Computed values

With transition-state theory on ωB97M-V//r2SCAN+rVV10 with a CCSD(T) cluster correction, we obtain for the reaction O-H* + SiH3(NiPr2) → O-SiH3* + HNiPr2 (first ligand exchange) on α-cristobalite SiO2(101) with 4.9 Q3 silanols (single Si-OH) per nm² (surface cell area 1.63 nm²) (remark: r2SCAN+rVV10 missed its lab check on barriers) a log k (base 10, s⁻¹) referenced to the adsorbed state, T = 100 °C of 6.6, a log k (base 10, s⁻¹) referenced to the adsorbed state, T = 200 °C of 7.8, a log k (base 10, s⁻¹) referenced to the adsorbed state, T = 300 °C of 8.5 and a log k (base 10, s⁻¹) referenced to the adsorbed state, T = 400 °C of 9.1.

With PBEsol on r2SCAN+rVV10 geometries, we obtain for a free-standing Hf0.5Zr0.5O2 slab (parent phase: polar orthorhombic Pca21, orientation: (001), cation layers: 7) (polarization axis c, Hf/Zr/Hf/Zr plane sequence, bare slab, positive and negative faces refer to the as-cut polarization) (remark: not checked against measurements) a bulk energy difference ΔE, parent phase minus monoclinic (P21/c) phase of 55.8 meV per cation.

With ωB97M(2)//PBE0-D3(BJ), we obtain for the gas-phase reaction SiMeCl3 → SiCl3 + Me a BDE_298 of 401.5 kJ mol⁻¹.

Calculations on an O monovacancy in cubic Y2O3 (Ia-3) (total magnetization (μB): 0 for q = 0, 1 for q = -1) with DFT-r2SCAN (remark: the host also self-traps holes; such energies were too low in their lab check) yield a vertical emission energy for radiative capture of a hole by the defect in charge state -1 of 3.81 eV.

With r2SCAN+rVV10, we obtain for the reaction Si-CH3 + HF → Si-F + CH4 of one molecule with one Si-CH3 bond in methyl-terminated OSG (SiCOH) with Me/Si ≈ 0.67 (Si27C18O45H54 cell) (for one representative 1.83 Å Si–C bond, attacked Si coordinated by 3 O and 1 C, leaving C by 3 H and 1 Si, at 110°, 110° and 113° to the breaking bond) (remark: barely checked against measurements; the glass is a bond-switching model; probably about 0.2 eV too low, to judge by coupled cluster on molecules) a transition state energy E_TS (referenced to the free gas and pristine glass) of 1.35 eV and a ΔE‡ relative to the molecule's lowest minimum beside the bond of 1.85 eV.

With RPBE, we obtain for S adatom on clean Ru(0001) (areal density of adsorbates: 0.99 nm⁻²) (remark: the same calculation in r2SCAN+rVV10 missed its lab check) a binding energy to the surface (negative if bound) of -5.30 eV.

Calculations on a Ga atom (neighbours O at 1.79, 1.85 and 1.89 Å; H at 1.61 Å; nearest metal Ga at 2.99 Å; 1.61 Å from the defect) at an O vacancy holding one H (charge +1; as H on metal; the missing O was bonded to 1 In, 1 Ga and 2 Zn; nearest metals Ga at 1.9 Å, Zn at 2.3 Å, Zn at 2.4 Å, In at 2.5 Å and Zn at 3.2 Å) in InGaZnO4 with an amorphous structure with r2SCAN ΔSCF (remark: not checked against measurements; a learned potential made the glass; without the cell's charged background, about 0.2 eV higher per unit of positive charge) yield a ΔBE(Ga 2p) relative to the Ga mean in the defect-free film of -0.09 eV.

Calculations on (cyclopentadienyl)tris(dimethylamido)hafnium adsorbed on a full inhibitor layer of methanesulfonic acid (bound by MeSO3H → CH3SO3* + ½ H2; 6.1 per nm²) on bare tungsten(110) (1.48 nm² surface unit cell) with r2SCAN+rVV10 (remark: not checked against measurements) yield a ΔE_ads for the molecularly adsorbed state (negative = stable) of -0.84 eV.

With dielectric-dependent range-separated hybrid r2SCAN, we obtain for Ti_ad on the Se-terminated surface of free-standing monolayer MoSSe (Janus 2H) (remark: the same atoms are lower as another defect; such values missed their lab check) an E(+1/0) - E_VBM of 1.50 eV, an E_CBM - E(+1/0) of 1.09 eV, a vacuum-aligned ε(+1/0) of -4.84 eV, an E(0/-1) - E_VBM of 2.38 eV, an E_CBM - E(0/-1) of 0.21 eV and a vacuum-aligned ε(0/-1) of -3.95 eV.

With r2SCAN+rVV10, we obtain for polar orthorhombic HfO2 (space group 29) with cation-site Sc at 6.25% and compensating O vacancies on 1.56% of the O sublattice (one Hf30Sc2O63 quasi-random supercell as a single-domain (111) film, equibiaxial strain of +3%, Voigt axes set with 1 on the long axis and 3 on the polarization vector counted from the fluorite structure) (remark: not checked against measurements) an elastic stiffness C11 of 231 GPa, an elastic stiffness C22 of 367 GPa, an elastic stiffness C33 of 374 GPa, an elastic stiffness C23 of 101 GPa, an elastic stiffness C13 of 47 GPa and an elastic stiffness C12 of 72 GPa.

Calculations on the recoil ejection of Cl from the surface of Si(111), with one Cl on each top Si atom (kick along the outward normal to the Cl atom, which has 1 Cl-Si bond to the surface and is outermost, 1.15 nm² cell at 0 K) with r2SCAN molecular dynamics (remark: this method missed its lab check on differences between elements' cohesive energies; from the kinematics of one elastic head-on hit from behind, so not a sputtering threshold) yield a lowest helium ion kinetic energy that can impart the threshold recoil of 13.3 eV, a lowest neon ion kinetic energy that can impart the threshold recoil of 5.25 eV, a lowest argon ion kinetic energy that can impart the threshold recoil of 4.87 eV, a lowest krypton ion kinetic energy that can impart the threshold recoil of 5.81 eV, a lowest xenon ion kinetic energy that can impart the threshold recoil of 7.25 eV and a threshold incident electron energy E_th for knock-on ejection of 73.2 keV.

With transition-state theory on r2SCAN+rVV10, we obtain for the reaction HfCp2Me2 → Hf(C5H5)2Me* + Me* (HfCp2Me2 = bis(cyclopentadienyl)dimethylhafnium) on amorphous Ta2O5 with 4.7×10¹⁴ OH/cm² (10 Pa gas pressure, 1.27 nm² cell) (remark: this method missed its lab check on sticking probabilities; one patch of a glass that a learned potential made; the product can fall back, so it assumes a further step that takes 1 s; the slab has a lower form; with estimated vibrations) a lg(r_net / s⁻¹) per site, competing pathways excluded, T = 150 °C of 2.3, a lg(r_net / s⁻¹) per site, competing pathways excluded, T = 250 °C of -0.6, a lg(r_net / s⁻¹) per site, competing pathways excluded, T = 350 °C of -3.0 and a lg(r_net / s⁻¹) per site, competing pathways excluded, T = 450 °C of -4.7.

Calculations on polar Pca2₁ ZrO2 with cation-site Nb and anion-site N fractions of 12.5% and 6.25% respectively (zero stress, single Zr28Nb4O60N4 SQS cell, homogeneous polarization switching with polar and spacer layers interchanged) with HSE06 on r2SCAN+rVV10 geometries (remark: not checked against measurements) yield a transition-state energy for polarization switching, relative to the initial polar state of 56.9 meV per formula unit.

With DFT-PBEsol, we obtain for 3-atom Ti cluster on a free-standing MoS2 monolayer with 1/16 of the top-layer S atoms removed (best structure from the search, no reaction with the substrate) (remark: the same calculation in r2SCAN+rVV10 missed its lab check; each separated part has a vacancy of its own; a cluster reacted with the surface in this method; the heaped form may be barely stable, or a saddle; the flat form isn't level) an energy per atom to break the cluster up completely into isolated adatoms on the surface of -1.29 eV.

Calculations on an In atom (bonded to 5 O and 1 H; to 5 O without the defect; 2.01 Å from the defect) at an O vacancy holding one H (charge -1; as H on metal; the missing O was bonded to 3 In and 1 Ga; nearest metals In at 2.0 Å, Ga at 2.1 Å, In at 2.5 Å, In at 3.3 Å and In at 3.6 Å) in amorphous ternary oxide containing indium and gallium in a mole ratio of 3 to 1 with DFT-r2SCAN (remark: not checked against measurements; a learned potential made the glass; it may ionize in a larger cell; metals trap two of the electrons, and in HSE06 such forms are almost never as stable as charge +1; includes a lasting rearrangement of the glass; without the cell's charged background, about 0.2 eV higher per unit of positive charge; with the core hole its sign may differ) yield an In 1s BE shift (initial state only) vs. mean In BE of the defect-free film of 0.28 eV and a defect-induced initial-state shift in the In 1s binding energy of the same atom of 0.34 eV.

With DD-r2SCAN, we obtain for vanadium (V, which isn't a vacancy) on Si's site in β-Si3N4 (P63/m) (in its lowest form at each charge) (remark: the supercell may bias an open shell's anisotropy; not checked against measurements) a lowest principal value of the elastic dipole tensor for q = -1, E_F = E_VBM (positive = expansive) of 9.1 eV, an intermediate principal value of the force dipole tensor (elastic dipole, positive for dilation of the crystal) in the -1 charge state, E_F at the valence band top of 16.2 eV and a P_max(q = -1, E_F = E_VBM), largest eigenvalue of the elastic dipole tensor (positive = expansion) of 18.4 eV.

With DFT-PBEsol, we obtain for amorphous Cu20Si80 (melt-quenched) (remark: not fully relaxed; a learned potential made the glass) a Fermi-level density of states of 0.19 states/(eV atom).

Calculations on gaseous FeI2(CO) (name: carbonyldiiodoiron) with PBE0-D3(BJ)//ωB97X-D3(BJ) (remark: not checked against measurements) yield an IP_vert of 8.80 eV, an adiabatic IE with rearrangement upon ionization of 8.82 eV and an AEA of 2.84 eV.

Calculations on an unsupported w-ZnO(11-20) film (P6_3mc, 10 cation layers) (with 1 × (3 O → 2 N) substitution on each surface per 29 Å² cell) with r2SCAN+rVV10 (remark: not checked against measurements; the k-mesh can miss a band edge) yield a depth of the bulk conduction band minimum below the mean vacuum level of the two faces of 4.26 eV.

Calculations on Co on Al's site at the antiphase boundary on (112) in RuAl (Pm-3m) (with a shift of 1/2[11-1], after sliding sideways from the ideal structure) with RPBE on r2SCAN geometries (remark: not checked against measurements) yield an E_seg at the site nearest the fault plane, negative for binding of -0.678 eV.

Calculations on the aqueous Ti–O cleavage reaction between NH2OH (reacting at its O site) and Ti(OH)3-OTi(OH)3 (a molecular model of TiO2) (explicit solvation by 3 extra waters, 1 molar etchant, direct channel, not via an adduct) with ωB97M-V/SMD//B3LYP-D4 (remark: this method missed its lab check; rough, as its top isn't a saddle; a lower path may exist; the metal has fewer neighbors than in many solids, so may react far more easily than its film; the metal may hold too few waters; ωB97M-V's barriers on metals are below measured ones; forms with a further bridge, which can be much lower, were left out) yield a gas-phase electronic contribution to the activation free energy at 25 °C of 48.3 kJ mol⁻¹, an implicit solvation contribution to the free energy barrier at 25 °C of -10.0 kJ mol⁻¹, a ZPE part of the Gibbs barrier (25 °C) of 1.8 kJ mol⁻¹, a thermal enthalpy contribution to ΔG‡ at 25 °C of -2.5 kJ mol⁻¹ and an activation entropy term −TΔS‡ at 25 °C of 4.3 kJ mol⁻¹.

With PBE0-D3(BJ)//ωB97X-D3(BJ), we obtain for gaseous Ti(NMe2)4 (name: tetrakis(dimethylamido)titanium (TDMAT)) (remark: not checked against measurements) an IP_vert of 7.12 eV, an adiabatic ionization potential of 6.64 eV, an AEA of 0.37 eV and a VDE of the anion of 0.86 eV.

With DFT-PBEsol, we obtain for C14 Laves phase KAu2 (P63/mmc) (r2SCAN structure) a mean Fermi velocity v_F of 9.26 ×10⁵ m/s.

With transition-state theory on optB88-vdW//r2SCAN+rVV10, we obtain for the reaction AlMe3 → AlMe2* + Me* (AlMe3 = trimethylaluminium) on bare Co(0001) (0.84 nm² cell, gas at 10 Pa) (remark: r2SCAN+rVV10 missed its lab check on sticking probabilities; a lower, reacted state exists; no saddle was found; the adsorbed molecule has a nearly broken bond; the product can fall back, so it assumes a further step that takes 1 s) a lg(r_net / s⁻¹) per site, competing pathways excluded, T = 150 °C of 4.4, a lg(r_net / s⁻¹) per site, competing pathways excluded, T = 250 °C of 1.4, a lg(r_net / s⁻¹) per site, competing pathways excluded, T = 350 °C of -0.9 and a lg(r_net / s⁻¹) per site, competing pathways excluded, T = 450 °C of -2.6.